reaction RuO(PhEt)* → RuO* + PhEt* on Ru(0001), PhEt: ethylbenzene
functional: harmonic transition-state theory on RPBE//rev-vdW-DF2
remark: DFT didn't follow the whole path; an earlier saddle may be higher
log10 of the forward rate constant in s⁻¹ (200 °C): -2.8
log10 of the forward rate constant in s⁻¹ (300 °C): -0.1
log10 of the forward rate constant in s⁻¹ (400 °C): 1.8
log10 of the backward rate constant in s⁻¹ (300 °C, per site at unit coverages): -1.7

the reaction MoO2Cl2* → MoOCl2* + O* on Mo(110) precovered with 14.3 Zn per nm², 1.12 nm² cell
functional: harmonic transition-state theory on RPBE//rev-vdW-DF2
remark: may be too fast, as any rise to the separated fragments isn't counted
log10 of the forward rate constant in s⁻¹ (200 °C): -2.9
log10 of the forward rate constant in s⁻¹ (300 °C): -0.2
log10 of the forward rate constant in s⁻¹ (400 °C): 1.7
log10 of the reaction probability per collision from the gas (300 °C): -17.9